compound  space group  case  theory  remark  result
Cu₂BeGeS₄  I4̄, #82  -  r²SCAN  -  shear modulus 45 GPa; modulus of elasticity 117 GPa
pseudocubic Si₃P₄  P4̄3m, #215  -  r²SCAN  -  volumetric mass density 2.63 g cm⁻³; E_compound − E_competing phases 31 meV per atom; cohesive energy (E_coh) 4.08 eV per atom
ScHfSi2  P21/m  (110) surface  r²SCAN  -  E_vac − EF 3.7 eV
MnFeCo₂  Fm3̄m, #225  (210) surface  r²SCAN  -  E_vac − EF 4.1 eV
ZnAlON  Pmc2₁, #26  (110) surface  r²SCAN  -  surface formation energy 1.8 J/m^2
Ni3Sn-type La₃Al  -  -  r²SCAN  -  shear modulus 20.2 GPa; modulus of elasticity 52 GPa
Ni₄Ir  I4/m, #87  (110) surface  r²SCAN  -  surface formation energy 2.5 J/m^2
ThRuSi₃  I4mm, #107  (213) surface  r²SCAN  -  surface formation energy 1.6 J/m^2
Zr3Te4  Cmmm  -  r²SCAN  -  shear modulus 33 GPa; modulus of elasticity 85 GPa
Gd₃AlO₆  Cmc2₁, #36  -  r²SCAN  the magnetic order is undecided  net spin moment 0.0 μB per atom
wolframite-type ZnMoO₄  -  -  AFQMC on cohesion (with the RPA's size correction)  -  AFQMC cohesive energy 5.035 eV per atom; correlation share of E_coh 56 %
half-Heusler LiInSn  F4̄3m, #216  -  the relaxation of a second structure type (r2SCAN)  -  DFT band gap in the ZrBeSi-type structure 0.00 eV
Ni₂PbGe  Pbcm, #57  -  r²SCAN  -  theoretical electronic band gap 0.0 eV
ScVO₃  Ibca, #73  double counting: fixed, bands: r2scan, kelvin: 600  r2SCAN+DMFT at 600 K with a fixed double counting  -  share of the density of states projected onto magnetic ions at the poorer gap edge in dynamical mean-field theory (0 if there is no gap or a wide band sets it) 82 %
MnCuAl2  P4/mmm  (001) surface  r²SCAN  -  surface formation energy 1.7 J/m^2
MnCoAl₅  P4/mmm, #123  -  r²SCAN  the magnetic order is undecided  maximum on-site magnetic moment 3.48 μB; saturation magnetisation μ_0M_s 0.39 T; modulus of the electron spin polarization P(EF) 6 %; energy by which FM order is favored over the best competing order 2 meV per magnetic atom